| compound | case | method | remark | energy relative to the polar orthorhombic Pca2_1 film [meV per formula unit] |
|---|---|---|---|---|
| antipolar o-ZrO$_2$ (Pbca) with 12.5% La cation substitution compensated by 3.12% vacancies on the O sublattice | epitaxial constraint: polar phase (001), biaxial strain +2%, orientation of lowest energy for this phase, 1 SQS, Zr$_{28}$La$_4$O$_{62}$ | r²SCAN+rVV10 | not checked against measurements; the polar phase is strongly distorted | -14.4 |
| P42/nmc tetragonal HfO$_2$, Lu on 6.25% of cation sites, compensating O vacancies on 1.56% of O sites | epitaxial constraint: polar phase (111), biaxial strain +2%, orientation of lowest energy for this phase, 1 SQS, Hf$_{30}$Lu$_2$O$_{63}$ | DFT (PBEsol) | the same calculation in r2SCAN+rVV10 missed its lab check; the tetragonal cell is distorted, and is tetragonal only on average | 15.3 |
| Hf$_{0.5}$Zr$_{0.5}$O$_2$ (polar orthorhombic Pca2₁) doped with Y on 12.5% of the cation sublattice and charge-balanced by vacancies on 3.12% of O sites | epitaxial constraint: polar phase (001), biaxial strain -2%, orientation of lowest energy for this phase, 1 SQS, Hf$_{14}$Zr$_{14}$Y$_4$O$_{62}$ | r²SCAN+rVV10 | not checked against measurements | -25.0 |
| monoclinic ZrO$_2$, space group P21/c, doped with magnesium (6.25% of cation sites) and containing 3.12% compensating oxygen vacancies | epitaxial constraint: polar phase (001), biaxial strain +2%, orientation of lowest energy for this phase, 1 SQS, Zr$_{30}$Mg$_2$O$_{62}$ | r²SCAN+rVV10 | not checked against measurements | -69.3 |
| tetragonal (P42/nmc) Hf0.5Zr0.5O2 with Be on 3.12% of the cation sites and compensating vacancies on 1.56% of the O sites | clamped to the polar phase's (111) plane at +2% biaxial strain, in its own lowest orientation, one quasi-random Zr16Hf15BeO63 cell | r2SCAN meta-GGA | the same calculation in r2SCAN+rVV10 missed its lab check; the tetragonal cell is distorted, and is tetragonal only on average | -2.1 |
| monoclinic (P21/c) ZrO2 with Al on 12.5% of the cation sites and compensating vacancies on 3.12% of the O sites | clamped to the polar phase's (001) plane at -2% biaxial strain, in its own lowest orientation, one quasi-random Zr28Al4O62 cell | DFT (PBEsol) | not checked against measurements; the polar phase is strongly distorted | -40.5 |
| ZrO$_2$ (polar orthorhombic Pca2₁) doped with Ba on 6.25% of the cation sublattice and charge-balanced by vacancies on 3.12% of O sites | epitaxial constraint: polar phase (001), biaxial strain +2%, orientation of lowest energy for this phase, 1 SQS, Zr$_{30}$Ba$_2$O$_{62}$ | DFT-LDA | not checked against measurements | -18.4 |
| P42/nmc tetragonal Hf$_{0.5}$Zr$_{0.5}$O$_2$, Gd on 12.5% of cation sites, compensating O vacancies on 3.12% of O sites | epitaxial constraint: polar phase (111), biaxial strain -2%, orientation of lowest energy for this phase, 1 SQS, Hf$_{14}$Zr$_{14}$Gd$_4$O$_{62}$ | DFT-LDA | the same calculation in r2SCAN+rVV10 missed its lab check; the tetragonal cell is distorted, and is tetragonal only on average; nearer to cubic than to tetragonal | -52.5 |
| tetragonal (P42/nmc) ZrO$_2$ doped with 6.25 at.% Sn (cation basis) | epitaxial constraint: polar phase (001), biaxial strain -2%, orientation of lowest energy for this phase, 1 SQS, Zr$_{30}$Sn$_2$O$_{64}$ | DFT-LDA | the same calculation in r2SCAN+rVV10 missed its lab check | 1.2 |
| polar orthorhombic (Pca21) HfO2 with Y on 6.25% of the cation sites and compensating vacancies on 1.56% of the O sites | clamped to the polar phase's (111) plane at -2% biaxial strain, in its own lowest orientation, one quasi-random Hf30Y2O63 cell | DFT-LDA | not checked against measurements | -0.7 |
| P42/nmc tetragonal HfO$_2$, Be on 3.12% of cation sites, compensating O vacancies on 1.56% of O sites | epitaxial constraint: polar phase (111), biaxial strain 0%, orientation of lowest energy for this phase, 1 SQS, Hf$_{31}$BeO$_{63}$ | r2SCAN meta-GGA | the same calculation in r2SCAN+rVV10 missed its lab check; the tetragonal cell is distorted, and is tetragonal only on average | 26.9 |
| monoclinic HfO$_2$, space group P21/c, doped with erbium (6.25% of cation sites) and containing 1.56% compensating oxygen vacancies | epitaxial constraint: polar phase (001), biaxial strain +2%, orientation of lowest energy for this phase, 1 SQS, Hf$_{30}$Er$_2$O$_{63}$ | r²SCAN+rVV10 | not checked against measurements | -67.8 |
| antipolar orthorhombic (Pbca) Hf0.5Zr0.5O2 with Ba on 3.12% of the cation sites and compensating vacancies on 1.56% of the O sites | clamped to the polar phase's (111) plane at +2% biaxial strain, in its own lowest orientation, one quasi-random Zr16Hf15BaO63 cell | HSE06 on r²SCAN+rVV10 geometries | not checked against measurements | -1.4 |
| polar orthorhombic (Pca21) HfO$_2$ with Y on 6.25% of the cation sites and Nb on 6.25% of the cation sites | epitaxial constraint: polar phase (001), biaxial strain -2%, orientation of lowest energy for this phase, 1 SQS, Hf$_{28}$Y$_2$Nb$_2$O$_{64}$ | DFT (PBEsol) | not checked against measurements | -22.3 |
| monoclinic ZrO$_2$, space group P21/c, doped with neodymium (6.25% of cation sites) and containing 1.56% compensating oxygen vacancies | epitaxial constraint: polar phase (111), biaxial strain +2%, orientation of lowest energy for this phase, 1 SQS, Zr$_{30}$Nd$_2$O$_{63}$ | r2SCAN meta-GGA | not checked against measurements | -4.8 |
| antipolar o-HfO$_2$ (Pbca) with 12.5% Gd cation substitution compensated by 3.12% vacancies on the O sublattice | epitaxial constraint: polar phase (001), biaxial strain -2%, orientation of lowest energy for this phase, 1 SQS, Hf$_{28}$Gd$_4$O$_{62}$ | r²SCAN+rVV10 | not checked against measurements | -34.7 |
| monoclinic Hf$_{0.5}$Zr$_{0.5}$O$_2$, space group P21/c, doped with gallium (12.5% of cation sites) and containing 3.12% compensating oxygen vacancies | epitaxial constraint: polar phase (111), biaxial strain +2%, orientation of lowest energy for this phase, 1 SQS, Hf$_{14}$Zr$_{14}$Ga$_4$O$_{62}$ | DFT-LDA | not checked against measurements; the polar phase is strongly distorted | -3.6 |
| ZrO$_2$ (polar orthorhombic Pca2₁) doped with In on 6.25% of the cation sublattice and charge-balanced by vacancies on 1.56% of O sites | epitaxial constraint: polar phase (111), biaxial strain +2%, orientation of lowest energy for this phase, 1 SQS, Zr$_{30}$In$_2$O$_{63}$ | r²SCAN+rVV10 | not checked against measurements | 0.0 |
| tetragonal (P42/nmc) HfO2 with uncompensated vacancies on 1.56% of the O sites | clamped to the polar phase's (001) plane at 0% biaxial strain, in its own lowest orientation, Hf32O63 cell | r²SCAN+rVV10 | this method missed its lab check | 82.5 |
| monoclinic HfO$_2$, space group P21/c, doped with aluminum (12.5% of cation sites) and containing 3.12% compensating oxygen vacancies | epitaxial constraint: polar phase (001), biaxial strain 0%, orientation of lowest energy for this phase, 1 SQS, Hf$_{28}$Al$_4$O$_{62}$ | DFT (PBEsol) | not checked against measurements; a more distorted form of the stress-free polar phase is lower | -61.4 |
| tetragonal (P42/nmc) HfO2 with Ti on 12.5% of the cation sites | clamped to the polar phase's (111) plane at -2% biaxial strain, in its own lowest orientation, one quasi-random Hf28Ti4O64 cell | DFT-LDA | the same calculation in r2SCAN+rVV10 missed its lab check; the tetragonal cell is distorted, and is tetragonal only on average | 11.0 |
| monoclinic Hf$_{0.5}$Zr$_{0.5}$O$_2$, space group P21/c, doped with scandium (12.5% of cation sites) and containing 3.12% compensating oxygen vacancies | epitaxial constraint: polar phase (111), biaxial strain +2%, orientation of lowest energy for this phase, 1 SQS, Hf$_{14}$Zr$_{14}$Sc$_4$O$_{62}$ | DFT-LDA | not checked against measurements; the polar phase is strongly distorted | 14.7 |
| Hf$_{0.5}$Zr$_{0.5}$O$_2$ (polar orthorhombic Pca2₁) doped with Lu on 6.25% of the cation sublattice and charge-balanced by vacancies on 1.56% of O sites | epitaxial constraint: polar phase (001), biaxial strain -2%, orientation of lowest energy for this phase, 1 SQS, Hf$_{15}$Zr$_{15}$Lu$_2$O$_{63}$ | r2SCAN meta-GGA | not checked against measurements | -23.8 |
| polar orthorhombic (Pca21) ZrO$_2$ with La on 6.25% of the cation sites and Nb on 6.25% of the cation sites | epitaxial constraint: polar phase (001), biaxial strain +2%, orientation of lowest energy for this phase, 1 SQS, Zr$_{28}$La$_2$Nb$_2$O$_{64}$ | HSE06 on r²SCAN+rVV10 geometries | not checked against measurements | -10.6 |